Simulation summary

Q: What does r²SCAN give for CaRh2GaP (calcium rhodium gallium phosphide) [No. 107]?
A: The ε1 at 633 nm is 0.92 and the imaginary part of the dielectric function at 633 nm is 20.

Q: What does r²SCAN give for HfZrIn [I4mm]?
A: The ε1 at 633 nm is 5.4 and the imaginary part of the dielectric function at 633 nm is 23.

Q: What does r²SCAN give for Co2CuSnGe [Pmma]?
A: The plasma frequency is 4.39 eV, the rms Fermi velocity ⟨v_F²⟩^(1/2) is 4.80 ×10⁵ m/s, the λ × ρ0 is 12.7 ×10⁻¹⁶ Ω m², the minimum plasma energy ħω_p is 3.11 eV, the maximum Drude plasma frequency is 6.02 eV and the resistivity × MFP along the best axis is 6.71 ×10⁻¹⁶ Ω m².

Q: What does r²SCAN give for Y2Ni16Ga intermetallic [No. 160]?
A: The avg. Bader vol. (Y) is 13.9 Å3, the avg. Bader vol. (Ni) is 12.2 Å3 and the avg. Bader vol. (Ga) is 12.0 Å3.